Formula & Case & Method & Remark & Wcl inside MoSi2 (interfacial MoSi2 layer stays attached) [J m-2] \\
\hline
the coincidence interface of tetragonal MoSi2(110) with Si-terminated 3C-SiC(111) & matched at 4:9 surface cells, rotated by 0.1°, SiC strained by -2% and -2.3% & GGA-PBEsol & not checked against measurements; an idealized interface & 4.42 \\
the coincidence interface of tetragonal MoSi2(110) with bcc Ta(110) & matched at 3:7 surface cells, rotated by 24.7°, Ta strained by 1.4% and -3.1% & RPBE & not checked against measurements; an idealized interface & 3.43 \\
coincidence interface of tetragonal MoSi2(110) with Ta-terminated WC-type TaN(0001) & 4:9 heterointerface supercell, azimuthal angle 0.1°, misfit strain of 2.8% and 2.5% accommodated in TaN & GGA-PBEsol & not checked against measurements; an idealized interface & 4.15 \\